Simulation summary

## D019 Co3Ti, (0001) surface, 8.2 Å slab
BEEF-vdW results
remark: doubtful: it includes the strain energy of another functional's geometry
surface formation energy: 2.13 J/m²

## HgCs2ClBr3 [No. 71], (100) surface, 5.4 Å slab
DFT-LDA results
remark: doubtful: it includes the strain energy of another functional's geometry
surface formation energy: 0.18 J/m²